First-principles data

Crystal; Space group; Case; Functional; Remark; Result
ordered MoSe1.6Te0.4; No. 8; 2D sheet, 1-layer; LDA; doubtful: it includes the strain energy of another functional's geometry; heat of formation -0.53 eV/atom
ferroelectric LiTaO3; R3c; B substituting for Li, 1 in 8; r²SCAN; -; substitution energy E_sub 4.55 eV